Simulation summary

At the MS-PBEl level, Ge2H4O2SSe (Pc) shows a directionally averaged hole effective mass (harmonic mean) of 1.202 m₀.
According to DFT (r2SCAN), Zn4Sn3SiP8 (C2) (+1.2% biaxial strain in the (001) plane) has a directionally averaged hole effective mass (harmonic mean) of 0.217 m₀, an energy relative to the unstrained structure of 3.126 meV atom⁻¹ and an average in-plane stress (tensile positive) of 1.974 GPa.
At the rev-vdW-DF2 level, SnS (P21/m) (+2% biaxial strain in the (001) plane) shows a directionally averaged hole effective mass (harmonic mean) of 0.169 m₀, an energy relative to the unstrained structure of 4.932 meV atom⁻¹ and an average in-plane stress (tensile positive) of 1.597 GPa. Experiment gives unstrained SnS (orthorhombic, Pnma) a hole mass of 0.95 m_e (density-of-states).
According to DFT-LDA, Pt2SnS3Se3 (P3m1) (ε_biax = -2.4% in the (0001) plane, all other strains zero) has a directionally averaged hole effective mass (harmonic mean) of 0.593 m₀.
According to r²SCAN+rVV10, Fr2PtH4 (I4/mmm) (remark: doubtful) has a directionally averaged hole effective mass (harmonic mean) of 4.978 m₀.
According to MS1, In2PbCl2Br2 (C2/m) has a directionally averaged hole effective mass (harmonic mean) of 0.646 m₀.
According to DFT (PBEsol), YGe3O6H3 (R3m) has a directionally averaged hole effective mass (harmonic mean) of 2.277 m₀.
At the DFT (PBEsol) level, AlScAg2S2Te2 (C2) shows a directionally averaged hole effective mass (harmonic mean) of 0.662 m₀.
According to TASK, Rb2LiAuH6 (I4/mmm) (+1% uniaxial strain along [100]) (remark: doubtful) has a directionally averaged hole effective mass (harmonic mean) of 1.123 m₀.
At the DFT (r2SCAN) level, Ta2GaAlO8 (Cm) (remark: doubtful) shows a directionally averaged hole effective mass (harmonic mean) of 2.903 m₀.
According to DFT-LDA, Pb2Sn2SSe3 (P3m1) (under 4.5 GPa) has a directionally averaged hole effective mass (harmonic mean) of 0.142 m₀.
According to r²SCAN+D3(BJ), MoW2S4Te2 (Cm) (+2% strain along the [010] axis, no transverse cell relaxation) has a directionally averaged hole effective mass (harmonic mean) of 0.798 m₀, an energy relative to the unstrained structure of 4.720 meV atom⁻¹ and a uniaxial stress (tension positive) of 3.754 GPa.
According to DFT-LDA, R-diniobium pentoxide (C2/m) (under uniaxial strain of +2.4% in the [001] direction) (remark: doubtful) has a directionally averaged hole effective mass (harmonic mean) of 1.970 m₀.
According to DFT-LDA, C16H10HgN4S4 (C2) has a directionally averaged hole effective mass (harmonic mean) of 8.599 m₀.
At the DFT-LDA level, MgMnTeO6 (P312) (remark: not the ground state) shows a directionally averaged hole effective mass (harmonic mean) of 2.962 m₀ and a highest spin moment of any atom of 2.566 μB.
At the r²SCAN+D3(BJ) level, C16H12N2O8PtS4 (P-1) (under 2 GPa) (remark: doubtful) shows a directionally averaged hole effective mass (harmonic mean) of 9.175 m₀.